DFT results

Formula; Theory; Remark; Activation energy for hopping down over the step edge, starting at the upper edge [eV]; Interlayer diffusion barrier by the exchange (push-out) mechanism, from the upper step edge [eV]; E_ES (exchange), descent saddle relative to terrace saddle [eV]
single Ta atom adsorbed at the B step edge (triangular microfacet) of Pt(111); RPBE; "the same calculation in r2SCAN+rVV10 missed its lab check on barriers; the adatom is metastable, as it's lower once it enters or rearranges the surface; the program warned about an electronic state"; 0.849; 0.087; 0.129